Simulation summary

| formula | space group | case | method | remark | substitution energy E_sub [eV] |
|---|---|---|---|---|---|
| KCu2NbSe4 | Pm | Cd substituting for Cu (site 2 of 2), 1 in 8 | DFT-PBEsol | - | 1.07 |
| Pt₃B | P6₃22, no. 182 | Se_B center, 1 in 6 | DFT-PBEsol | doubtful | 2.17 |
| Ba2IrGaN | P4/mmm | Cs substituting for Ba, 1 in 12 | rMS-RPBEl | doubtful: it includes the strain energy of another functional's geometry | 2.00 |
| CrB-type scandium monosilicide | - | Ca_Sc center, 1 in 14 | DFT-r2SCAN | - | 1.17 |
| Zn₂HgCd₃S₆ | P3m1, no. 156 | Te_S center (site 5 of 6), 1 in 18 | r2SCAN+rVV10 | - | 0.60 |
| hexagonal InGaO3 | P63/mmc | As substituting for Ga, 1 in 6 | DFT-r2SCAN | - | 3.87 |
| Rh₂CaBa₃O₉ | P3̄m1, no. 164 | C_O center (next to 1 Rh), 1 in 18 | DFT-PBEsol | - | 5.50 |
| 6R-TaSe2 | R3m | Co substituting for Ta (site 2 of 2), 1 in 8 | DFT-r2SCAN | doubtful: it includes the strain energy of another functional's geometry | 2.31 |
| Al₅Au₇ | C2/m, no. 12 | Hg_Al center (12-fold site), 1 in 15 | MS-B86bl | doubtful: it includes the strain energy of another functional's geometry | 1.40 |
| keatite (SiO2) | P43212 | S substituting for O (site 1 of 3), 1 in 24 | DFT-HSE06 | - | 3.81 |
| Al₃GaP₂Sb₂ | Cm, no. 8 | Si_P center (next to 2 Al and 2 Ga), 1 in 12 | r2SCAN+SOC | doubtful | 1.69 |
| post-perovskite MgGeO3 | Cmcm | Co substituting for Ge, 1 in 6 | DFT-PBEsol | - | 2.45 |
| hexagonal WC | P-6m2 | Lu substituting for W, 1 in 18 | DFT-HSE06 | - | 3.82 |
| Sc₆As₂P₃S | P1̄, no. 2 | Y_Sc center (next to 1 As, 3 P and 2 S), 1 in 18 | DFT-PBEsol | - | -0.18 |
| Ba6Ni5O15 | R32 | Pt substituting for Ni (site 2 of 3), 1 in 5 | DFT-PBEsol | - | 0.44 |
| Ga₄As₃Bi | C2, no. 5 | Al_Ga center (next to 2 As and 2 Bi), 1 in 24 | DFT (LDA) | doubtful: it includes the strain energy of another functional's geometry | -0.14 |
| Ga₃Y₇N₂ | P2/m, no. 10 | Si_Ga center (12-fold site), 1 in 6 | DFT-HSE06 | - | 0.28 |
| SrRh6Sb3As | P-6m2 | Ru substituting for Rh (11-fold site), 1 in 18 | MACE-MPA-0 (machine-learned potential) | - | 0.78 |
| magnesium tetraboride | Pnma, no. 62 | Br_B center (5-fold site), 1 in 32 | PET-OMAD-S (machine-learned potential) | - | 5.17 |
| AlCo₂Si₂ | P3̄m1, no. 164 | Ag_Co center, 1 in 12 | DFT (LDA) | doubtful: it includes the strain energy of another functional's geometry | 2.54 |
| ordered ZnS₀.₇₅Se₀.₂₅ | R3m, no. 160 | Hg_Zn center (site 3 of 4), 1 in 16 | MACE-MPA-0 (machine-learned potential) | - | 1.48 |
| In₄NPAs₂ | Pmm2, no. 25 | Si_P center, 1 in 4 | MS-PBEl | doubtful: it includes the strain energy of another functional's geometry | 1.69 |
| Ni5AuCu2In4 | P3m1 | Co substituting for Cu (next to 3 Au, 5 In and 6 Ni), 1 in 6 | MACE-MPA-0 (machine-learned potential) | - | 0.48 |
| Pt₃Co | I4/mmm, no. 139 | Ir_Co center, 1 in 8 | MACE-MPA-0 (machine-learned potential) | - | 0.47 |
| Sr3CaF8 | I4/mmm | Bi substituting for Ca, 1 in 4 | DFT-HSE06 | doubtful: the run may have ended in a false, metastable or unconverged electronic or spin state | 8.26 |
| titanium(II) chloride | Fmm2, no. 42 | Zr_Ti center, 1 in 12 | SevenNet-l3i5 (machine-learned potential) | doubtful: it includes the strain energy of another functional's geometry | -0.66 |
| RhTeBr | P3m1 | Mn substituting for Rh, 1 in 9 | r2SCAN+rVV10 | - | -0.35 |
| Mg2PN3 | Cmc21 | Co substituting for Mg, 1 in 12 | DFT-PBEsol | - | 3.40 |
| VTe2H | R3m | Nb substituting for V, 1 in 13 | PET-OMAD-S+D3(BJ) (machine-learned potential) | - | -0.67 |
| ordered Ge₁.₅Si₂.₅C₃ | P1, no. 1 | N_C center (site 6 of 6), 1 in 12 | DFT-HSE06 | doubtful: the cell isn't fully relaxed | 0.04 |
| Hf₆CN | P3̄1c, no. 163 | Pb_Hf center, 1 in 24 | DFT-HSE06 | - | 2.04 |
| Ga4Al2P3As3 | Pm | Sn substituting for Al (next to 2 As and 2 P), 1 in 4 | PET-OMat-S+D3(BJ) (machine-learned potential) | - | 1.34 |